Formula  Space group  System  Functional  Result  lab value
chalcopyrite AgAlSe₂  I4̄2d  -  HSE06  energy at which optical absorption first reaches 10 per micrometre 3.854 eV; spectral reflectance at 589 nm 18.46 %; real part of the complex refractive index at 589 nm 2.507; k (589 nm) 0.001; real part of the complex refractive index at 193 nm 2.406; k (193 nm) 1.628  refractive index = 2.47 (chalcopyrite)
CSe₂  Pa3̄  under 2 GPa pressure  r2SCAN+rVV10  hole effective mass m_h* harmonically averaged over directions 0.849 mₑ  -